Simulation summary

formula; space group; system; method; result
ordered In₀.₅Al₀.₅BP₂; #156; biaxially strained by -3% in the (0001) plane; PET-MAD-S 1.6 (machine-learned potential); volume 16.2 Å³ per atom
Mo₇Pt; #123; -; EAM (force field); "shear modulus (Hill average) 109.3 GPa; Young's modulus (Hill average) 286.4 GPa; elastic constant C11 397.1 GPa; elastic constant C12 188.6 GPa; elastic constant C13 172.5 GPa; elastic constant C33 404.3 GPa"
C4H6Cl10Si4; P-1; at 8 GPa; rVV10; calculated band gap 4.59 eV
ZrNbSi₄C₆; #25; -; DFT-PBEsol; "density 4.317 g/cm³; mean distance to the nearest neighbour 1.944 Å; lattice constant a 3.178 Å; lattice constant b 3.187 Å; lattice constant c 13.99 Å; mean distance from the Nb site to its 4 nearest neighbours 2.051 Å"
Cd3Mg2Se4Te; R3m; -; DFT-PBEsol; energy of formation -0.76 eV per atom
Hf3Cr2C2N3; R3m; -; DFT-HSE06; "density of states within about 0.2 eV of the Fermi level 0.259 states/eV per atom; spin polarisation near the Fermi level 34.97 %; largest spin moment on one atom 2.557 μB"
HfTiSi; P4/nmm; -; DFT-HSE06; bulk modulus 124 GPa
ordered Mg₁.₅Zn₀.₅PbS₂Se; #1; biaxially strained by -0.75% in the (001) plane; DFT-r2SCAN; volume 26.2 Å³ per atom